According to ωB97M-V//ωB97X-D3(BJ), the NH3⁺ + Ni⁻ ion-pair channel in gas-phase electron–Ni(NH3) collisions (remark: not checked against measurements; a ground state's spin is unsure; spin-contaminated) has a reaction threshold energy from thermochemistry at 0 K of 9.77 eV.
At the ωB97M-V//ωB97X-D3(BJ) level, the gas-phase dissociation WO2(OiPr)2⁺ → WO2(OiPr)⁺ + OiPr (remark: not checked against measurements) shows a dissociation energy (T = 0 K) of 3.63 eV.
According to binary-encounter-Bethe (BEB) theory on Hartree-Fock orbitals with an ωB97M-V threshold, gaseous Ni(NH3) (name: amminenickel) (remark: not checked against measurements; its ionization threshold is unsure; Hartree-Fock's electronic state may differ from DFT's; a ground state's spin is unsure; spin-contaminated) has a maximum total electron ionization cross section σ_max of 7.40 Å² and an energy of the electron-impact ionisation cross-section maximum of 70 eV.
According to HSE06 hybrid DFT, YNi2Si2 (I4/mmm) (remark: not checked against measurements) has an a-axis ρ₀λ figure of merit in the constant-mean-free-path approximation of 12.0 ×10⁻¹⁶ Ω m², a ρ₀λ product along c (constant mean free path approximation) of 7.85 ×10⁻¹⁶ Ω m² and a (ρ₀λ)_avg, average over transport directions, constant mean free path of 10.2 ×10⁻¹⁶ Ω m².
At the r2SCAN ΔSCF on r2SCAN+rVV10 geometries level, a C atom (bonded to H, N and 2 C; one of 6 alike) of gaseous tris(N,N'-diisopropylformamidinato)yttrium (Y(iPr-fmd)3) (isolated molecule) (remark: its lab check passed, but lacked some of these elements) shows a C 1s BE (vs. E_vac, one-point calibration to experiment) of 290.91 eV, a C 1s chemical shift referenced to the carbon atom bonded to 4 H in the free CH4 molecule of 0.07 eV, an initial-state component of the C 1s binding energy shift with respect to C coordinated by 4 H atoms in gaseous CH4 of 1.36 eV and a core-hole screening part of the C 1s CLS relative to C coordinated to 4 H in an isolated CH4 molecule of -1.29 eV.
At the ωB97M(2)//PBE0-D3(BJ) level, the gas-phase reaction Ni(CO)3(PMe3) → Ni(CO)2(PMe3) + CO (remark: this method missed its lab check) shows a BDE at 298 K of 168.0 kJ mol⁻¹.
At the rev-vdW-DF2 level, CH3NC(CH3)NCH2* dissociation to CH3NC(CH3)NCH* + H* on the CoSi(100) surface exposing both Co and Si shows a C–H distance in the transition state, breaking bond of 1.73 Å, a TS imaginary mode frequency with a frozen slab (absolute value) of 521 cm-1, a Q_ads^TS (Bader, net) of -0.83 e and a zero-point energy correction to the forward activation energy of -0.14 eV.
According to r2SCAN meta-GGA, an In atom (bonded to 5 O and 1 H; to 6 O without the defect; 1.90 Å from the defect) at an O vacancy holding one H (charge -1; as H on metal; the missing O was bonded to 3 In and 1 Zn; nearest metals Zn at 1.8 Å, In at 1.8 Å, In at 2.2 Å, Zn at 2.9 Å and In at 3.2 Å) in In-Zn-O in the amorphous phase (In:Zn at. ratio 2:1) (remark: not checked against measurements; a learned potential made the glass; it may ionize in a larger cell; metals trap two of the electrons, and in HSE06 such forms are almost never as stable as charge +1; without the cell's charged background, about 0.2 eV higher per unit of positive charge; with the core hole its sign may differ) has an In 1s XPS binding energy shift (initial-state approximation) referenced to the mean of all In sites in the defect-free film of 0.35 eV and an In 1s binding energy shift without final-state effects, relative to the same atom in the absence of the defect of 0.29 eV.
According to PBE0-D3(BJ)//ωB97X-D3(BJ), gaseous N2H (name: diazenyl radical) (remark: not checked against measurements) has a vertical photodetachment energy of the anion (loosely associated fragments) of 0.64 eV.
At the r2SCAN + Boltzmann transport with a constant mean free path level, Lu5Si3 (No. 193) (crystal structure from r2SCAN) (remark: this method missed its lab check) shows an ordinary R_H at 295 K (H ∥ a, low-field limit, negative if electron-like) of -5.27 ×10⁻¹⁰ m³/C, an ordinary Hall coefficient R_0 in the low-field limit (T = 295 K, H ∥ c, negative for electrons) of -26.8 ×10⁻¹⁰ m³/C and a direction-averaged ordinary low-field Hall coefficient R_H at 295 K (negative for electrons) of -12.5 ×10⁻¹⁰ m³/C.
According to harmonic transition-state theory on optB88-vdW//rev-vdW-DF2, the elementary step *HF → *F + *H on the Al-terminated (110) surface of Al3Ti (remark: the same calculation in rev-vdW-DF2 missed its lab check on barriers) has a log10(k_f/s⁻¹) at 200 °C of 10.6, a log10(k_f/s⁻¹) at 300 °C of 10.7, a log10(k_f/s⁻¹) at 400 °C of 10.8, a log10 of the reverse reaction rate per site in s⁻¹ at unit coverages and 300 °C of -0.6 and a log10 of the fraction of gas-phase collisions with the surface that lead to reaction at 300 °C of -0.5.
At the LAK on r2SCAN geometries level, a Zn atom (bonded to 5 O; 3.85 Å from the defect) at interstitial H (charge +1; as a hydroxyl; nearest metals Ga at 2.5 Å, Zn at 2.5 Å, Zn at 2.6 Å, Zn at 2.7 Å and In at 2.8 Å) in amorphous multicomponent oxide with In, Ga and Zn cations in a mole ratio of 1:1:4 (remark: such values missed their lab check; a learned potential made the glass) shows a ⁶⁷Zn NQCC (C_Q) of 29.9 MHz.
At the r2SCAN on r2SCAN+rVV10 geometries level, an O atom (bonded to C, and to Al of the surface) of intact adsorbed EtCOOH on a-Al2O3 (7.2 OH/nm²) (at a coverage of 0.90/nm²) (remark: one small patch, and a learned potential made the glass; the surface is metastable, as it has a lower form) shows a ground-state Bader charge of O of -1.33 e, a final-state partial charge on O from Bader analysis, including the charge of the core hole of -0.76 e and a screening electrons gained by the adsorbate with the core hole (Bader count, which overstates charge transfer) of 0.12.
At the HSE06 on r2SCAN+rVV10 geometries level, cubic rocksalt (B1) AlN with 16.7% gadolinium substitution on the cation sublattice (fully relaxed, single Al40Gd8N48 SQS) (remark: the same calculation in r2SCAN+rVV10 missed its lab check) shows an energy relative to the wurtzite phase of 426.0 meV per formula unit.
At the r2SCAN meta-GGA level, polar orthorhombic (Pca21) HfO2 with Ti on 6.25% of the cation sites ((111) film at 0% biaxial strain, one quasi-random Hf30Ti2O64 cell, single domain, axis 1 the long one and 3 along the polarization as counted from fluorite) (remark: not checked against measurements) shows an effective d33 of a film clamped by its substrate, along the film normal of -1.92 pm/V.
At the r2SCAN+rVV10 level, the reaction Si-O + H2O → Si-OH + H-O of one molecule with one Si-O bond in a-SiO2 (normal density, bond-switching model) (saddle-point geometry for one typical bond, originally r(Si–O) = 1.62 Å, θ(Si–O–Si) = 157°, CN(attacked Si) = 4 O, CN(leaving O) = 2 Si) (remark: the glass is a bond-switching model) shows a leaving-group distance d(Si–O_lg) at the attacked Si of 1.90 Å, a d(Si–O) between the attacked atom and the O from the molecule of 1.77 Å, an internuclear distance r from the transferred H to the O of the attacking molecule of 1.51 Å and a d(O_leaving–H_transferred) of 1.03 Å.
At the r2SCAN + T-matrix and Boltzmann transport level, interstitial silver in Si ([defect] = 1×10²⁰ cm⁻³, q = +1, ignoring scattering from mobile carriers) (remark: this method missed its lab check on dopants that give free carriers) shows a thermal conductivity (lattice part, 200 K) of 86.2 W m⁻¹ K⁻¹, a thermal conductivity (lattice part, 400 K) of 52.3 W m⁻¹ K⁻¹ and a thermal conductivity (lattice part, 600 K) of 38.4 W m⁻¹ K⁻¹.
According to r2SCAN-D4//ωB97X-D3(BJ), the gas-phase dissociative electron attachment e⁻ + AlMe2(OPh) → AlMe2⁻ + OPh (remark: not checked against measurements) has a reaction threshold energy from thermochemistry at 0 K of 3.40 eV.
According to HSE06 on r2SCAN+rVV10 geometries, Mg-substituted m-phase Hf0.5Zr0.5O2 (P21/c) with a Mg cation fraction of 3.12% and a compensating O-vacancy fraction of 1.56% (in-plane cell vectors of the polar phase's (001) plane scaled by +2% biaxial strain, own orientation of lowest energy, one special quasi-random Zr16Hf15MgO63 cell) (remark: not checked against measurements) has a theoretical electronic band gap (counting any defect levels) of 5.4 eV.
At the PBEsol ΔSCF on HSE06 geometries level, an O atom (bonded to 3 Al at 1.76 to 1.89 Å; 2.7 Å from the defect's centre; 2.4 Å into the amorphous Al2O3 from the interface) at an O vacancy (charge +2; 2.0 Å into the amorphous Al2O3 from the interface) in a stack of amorphous Al2O3 film on amorphous InGaZnO4 (remark: atoms' shifts narrowly missed their lab check; one small model of the interface; includes a wider rearrangement of the stack) shows an O 1s chemical shift relative to the same atom in the absence of the defect of 0.09 eV, a contribution of initial-state effects to the oxygen 1s XPS shift compared with the same atom without the defect of 0.20 eV and a final-state contribution to the O 1s core-level shift relative to the same atom without the defect of -0.11 eV.
At the transition-state theory with Eckart tunneling on PW6B95-D3(BJ)//ωB97X-D3(BJ) level, TiF4 + (CH3)3CNH2 → Ti((CH3)3CNH)F3 + HF (protonolysis, gas phase) (remark: the same calculation in ωB97M-V missed its lab check on rates) shows a log10 of the high-pressure-limit rate constant (cm³ molecule⁻¹ s⁻¹) at 100 °C of -23.4, a log10 of the high-pressure-limit rate constant (cm³ molecule⁻¹ s⁻¹) at 200 °C of -21.5, a log10 of the high-pressure-limit rate constant (cm³ molecule⁻¹ s⁻¹) at 300 °C of -20.3 and a log10 of the high-pressure-limit rate constant (cm³ molecule⁻¹ s⁻¹) at 400 °C of -19.4.
At the PBEsol (partly with r2SCAN force constants) + T-matrix and Boltzmann transport level, aluminum vacancies in zinc-blende AlP (charge state -3, free-carrier scattering neglected, defect concentration 1 × 10²⁰ cm⁻³, T = 300 K, RTA) (remark: the same calculation in r2SCAN missed its lab check on dopants that give free carriers; the defect's scattering is probably a little low; the change in the bonds probably reaches beyond the atoms calculated; a lower structure may have been missed; this charge state may not be the stable one) shows a vibrational frequency below which modes carry 50% of the phonon heat flux of 1.8 THz and a MFP below which phonons contribute 50% of the lattice thermal conductivity of 320 nm.
At the r2SCAN+rVV10 level, a surface Ru atom (bonded to 9 Ru, and to W of the adsorbate; 0.1 Å below the adsorbate-free surface's top heavy atom) beside intact adsorbed WF6 on pristine Ru(0001) (at a coverage of 0.99/nm²) shows a minimum bond distance r_min(Ru–Ru) of 2.57 Å, a maximum Ru–Ru bond length of 2.76 Å and a surface–adsorbate Ru–W bond length of 2.42 Å.
At the r2SCAN meta-GGA level, t-phase ZrO2 (P42/nmc) with 6.25% Y (cation-site basis) and 1.56% compensating O vacancies (O-site basis) (in-plane cell vectors of the polar phase's (111) plane scaled by +3% biaxial strain, own orientation of lowest energy, one special quasi-random Zr30Y2O63 cell) (remark: not checked against measurements; the tetragonal cell is distorted, and is tetragonal only on average) shows a ⟨ε_∞⟩ of 4.87.